Simulation summary

We ran transition-state theory on optB88-vdW//r2SCAN+rVV10 (no better than guessing on published processes) on the initial uptake of Mo(CO)6 after the inhibitor pyrrole (100 Pa; a layer with a one-molecule gap in each cell wherever it stays) on bare W(110) vs. amorphous Si3N4, NH2 and NH densities 4.3 and 4.3 nm⁻² (under 10 Pa of precursor) (remark: r2SCAN+rVV10 missed its lab check on sticking probabilities; first steps on ideal surfaces, not a film's selectivity; one patch of a glass that a learned potential made; the slab has a lower form; this approach missed its lab check on selectivity; uptake on Si3N4 is rough; uptake on W(110) is rough) and found that its log10 of the ratio of the uptake rate on W(110) to that on Si3N4 at 150 °C is 6.0 and its log10 of the ratio of the uptake rate on W(110) to that on Si3N4 at 250 °C is 3.9.